When an N dangling bond (backed by two Si and one Ga) with O in place of the N near the interface of Si3N4 on the polar faces of Al0.25Ga0.75N (1.3 Å into the amorphous Si3N4 from interface 1, the metal face, (0001), of Al0.25Ga0.75N against Si3N4) is calculated with HSE06 (remark: one site in one model; not checked against measurements), the passivation reaction energy (negative = exothermic) with O2 and N2 molecules as reservoirs, EF at mid-gap of Al0.25Ga0.75N is -3.32 eV.